Simulation summary

According to PBEsol+DMFT, a nanosheet of CrTe2I (C2/m) (thickness of 2 layers) has a maximum dynamically screened moment of a d shell in the paramagnetic state of 3.478 μ_B and a max. d-shell μ_inst of 3.676 μ_B.